Formula	Space group	System	Theory	Remark	Result
CoGe2	Cmmm	-	WC	-	DOS within ~0.2 eV of EF 0.662 states/eV per atom
FeLa2BiO6	R-3	-0.8% [1-100] uniaxial strain	DFT (PBE)	-	total magnetic moment per atom 0.50 Bohr magnetons per atom
NaBiSn2O6	P4mm	at p = 3 GPa	GLLB-SC	doubtful	mh* (harmonic average over directions) 2.254 mₑ
SrHfCO	R3m	under biaxial strain of -1.6% in the (0001) plane	DFT (PBE)	-	lattice parameter a 3.374 Å; unit-cell parameter c 18.01 Å; mass per unit volume 8.254 g/cm3; average nearest-neighbor distance 2.348 Å; shortest Hf nearest-neighbour distance 2.206 Å; distance from Hf to its farthest first-shell neighbor 2.414 Å
TaSn	P6_3/mmc	-	DFT (PBE)	-	atomic volume 27.1 A^3/atom
Sc4YN5	I4/mmm	-	HSE06+D3(BJ)-ATM	-	calculated band gap 0.94 eV
Ba2TiSnO6	P4/mmm	-	DFT (PBE)	-	conduction-band effective mass 0.26 mₑ
InLuO3	R32	-	DFT (PBE)	-	formation energy -2.50 eV/atom